DFT results

Formula; Symmetry; Case; Theory; Remark; Result
rutile SnO2; P42/mnm; Rh on Sn's site, charge +1, spin 1, about D2h symmetry, nucleus: Sn with 6 O at 2.06 to 2.07 Å, 4.77 Å from the atom with the most spin, mean of 4 alike; DD-PBE0 on HSE06 geometries; -; net spin on the atom (in its Voronoi cell) 0.000 electrons
amorphous indium gallium zinc oxide with an atomic ratio of In:Ga:Zn = 10:1:1; -; In atom (bonded to 5 O at 2.03 to 2.27 Å), no defects, quench #7; LAK on r2SCAN geometries; "such values missed their lab check, which had only other elements; a learned potential made the glass"; quadrupole coupling C_Q of ¹¹⁵In 121 MHz
NbC; Fm-3m; Mg migration by the vacancy mechanism, on Nb's site, paired with a vacancy of Nb; PBEsol on r2SCAN geometries; "not checked against measurements; the ideal crystal is unstable in this method"; solute-vacancy binding energy (positive if they attract) -0.09 eV
shorted metal-ferroelectric-metal structure of Pca2_1 Hf0.5Zr0.5O2(001) with Ti-terminated TiN(111) as top and bottom electrodes; -; 8 cation planes thick, ordered alloy, rock-salt TiN strained to fit the film, abrupt single-domain model, polarization counted from cubic fluorite, with Hf in place of all the outermost cations at its top interface; TASK on r2SCAN+rVV10 geometries; "not checked against measurements; such voltages were far off in lab checks, mostly with the wrong sign"; built-in voltage (top electron barrier minus bottom, at zero displacement field) 0.30 V
hafnium(IV) oxide; -; recoiling Hf atom, baddeleyite-type P2_1/c (a < b < c, β = 99°), 7-fold coordinated by O, 192 atoms, T = 0 K, PKA direction [0.39 -0.19 -1], 57° from the direction toward a bonded neighbour, passing 1.2 Å from the O atom 3.5 Å ahead, one run at E_PKA = 42.8 eV; PBEsol on r2SCAN geometries; "not checked against measurements; may be off, as a trajectory didn't conserve energy well"; potential energy over the perfect crystal's (at the trajectory's highest frame) 28.35 eV
transition state of the gas-phase ligand exchange Mo(CH2CHCH2)Cp(CO)2 + TiCl4 → MoCpCl(CO)2 + Ti(CH2CHCH2)Cl3; -; spin multiplicity 1, reaction step 1/2; ωB97X-D3(BJ); -; "magnitude of the imaginary frequency 161 cm-1; total Hirshfeld charge on the first reactant's atoms 0.38 e"
gallium zinc oxide (amorphous, 1 Ga per 1 Zn); -; "O atom (bonded to 2 Ga and 1 Zn; 3.99 Å from the defect) at interstitial H (charge -1; as a hydroxyl; nearest metals Ga at 2.5 Å, Zn at 2.6 Å, Zn at 2.8 Å, Zn at 2.8 Å and Ga at 3.1 Å)"; LAK on r2SCAN geometries; "such values missed their lab check; a learned potential made the glass; metals trap two of the electrons; includes a lasting rearrangement of the glass"; quadrupole coupling C_Q of ¹⁷O 4.27 MHz
Ru; Fm-3m; under a constant hydrostatic pressure of 8 GPa, in shear on (111) along [11-2], other stresses relaxed, stress and strain counted from the hydrostatic state; RPBE; past the first instability in r2SCAN; "true shear stress (at 10.5% shear strain) 15.1 GPa; true shear stress (at 14% shear strain) 19.1 GPa; true shear stress (at 17.5% shear strain) 21.8 GPa; true shear stress (at 21% shear strain) 23.0 GPa; true shear stress (at 24.5% shear strain) 22.2 GPa"
H-terminated Ge(110) surface, one H atop each top Ge atom, after Cl substitution of 6.6 H nm⁻²; -; removal of one surface atom as GeCl4(g), surface unit cell of 1.36 nm²; rev-vdW-DF2//r2SCAN+rVV10; "not checked against measurements; an upper bound"; removal energy (at the easiest site found, with any ligands taken from the surface) 2.30 eV
amorphous indium gallium zinc oxide with an atomic ratio of In:Ga:Zn = 1:2:1; -; "Zn atom (bonded to 4 O; to 5 O without the defect; 3.24 Å from the defect) at an O vacancy (charge 0; the missing O was bonded to 1 In and 2 Ga; nearest metals Ga at 1.5 Å, Ga at 1.8 Å, In at 2.9 Å, In at 2.9 Å and Zn at 3.2 Å)"; HSE06 on r2SCAN geometries; "such values missed their lab check; a learned potential made the glass"; quadrupole coupling C_Q of ⁶⁷Zn 17.3 MHz
adsorbate-free Ni (111) facet; -; "surface Ni atom (bonded to H and 9 Ni; level with the adsorbate-free surface's top heavy atom; one of 2 alike) beside the adsorbed product of the step N2H4 → NHNH2* + H* (N2H4 dissociates at a bond to H), adsorbed at a surface density of 1.20 × 10¹⁴ per cm²"; PBEsol ΔSCF on r2SCAN+rVV10 geometries; "its calibration, in a metal, may not carry over; the product may have lower forms; about the mean of a spin-split line"; core-level Ni 2p3/2 binding energy (from the Fermi level, calibrated to one measured line) 851.90 eV
4-layer stack of WSi2N4 in AbBcBbA CaAbAaC AbBcBbA BcCaCcB stacking; -; stacking sequence read from the bottom up, capital letters denote anions; r2SCAN+rVV10; not checked against measurements; "share of the conduction band minimum on layer 1 from the bottom 0.00 %; share of the conduction band minimum on layer 2 from the bottom 0.00 %; share of the conduction band minimum on layer 3 from the bottom 0.00 %; share of the conduction band minimum on layer 4 from the bottom 100 %"
SiO2 on the polar faces of 4H-SiC; -; "C atom (bonded to 1 C at 1.52 Å and 3 Si at 1.97 to 1.98 Å; 1.6 Å from the defect's centre; 3.2 Å into the 4H-SiC from the interface at the C face (000-1) of 4H-SiC) at a Si vacancy (charge +2; 3.8 Å into the 4H-SiC from the interface at the C face (000-1) of 4H-SiC) in a stack"; HSE06 ΔSCF; "atoms' shifts narrowly missed their lab check; one small model of the interface; atoms move off their sites"; core-level C 1s binding-energy shift (relative to the mean line inside the 4H-SiC without the defect) 2.02 eV
cuprite (red copper oxide); -; (N_O–N_O) defect complex, ground-state configuration in each charge state; DFT (r2SCAN); "the spin is unsure; not checked against measurements"; "relaxation volume (charge +1, Fermi level at the valence band top) -2.5 Å³; relaxation volume (charge +1, Fermi level at the conduction band bottom) 0.4 Å³"
alpha-quartz silicon(IV) oxide; #154; (Na_i–Hf_Si) defect complex, total magnetization (μB): 0 for q = +1, 1 for q = 0; DD-r2SCAN; one charge is never the lowest (negative U); "mass-weighted displacement ΔQ between the charge states (+1/0) 4.82 amu^½ Å; largest displacement of an atom between the charge states (+1/0) 0.41 Å"
As_2O≡Ga• centre near the interface of Al2O3 on cation-terminated In0.5Ga0.5As(001); -; 0.5 Å into the In0.5Ga0.5As from interface 1, the upper cation-terminated (001) face of In0.5Ga0.5As against Al2O3, total charge 0, reaction: among the atoms of Ga-H + HCl, a step that breaks Cl-H and forms In-Cl, Al-O and H-H; RPBE; "one path at one site in one model; the H2 is bound to the site; the start is hardly a minimum; the products have a lower arrangement; not checked against measurements"; reaction energy (final less initial state) -0.12 eV